Compound	Symmetry	Theory	Average DOS within approximately ±0.4 eV of the Fermi level [states/eV per atom]	Electron spin polarization in an energy window around EF [%]	Largest on-site spin moment [μB]
Fe4AlGaB4	C2/m	DFT-LDA	0.440	-13.82	1.420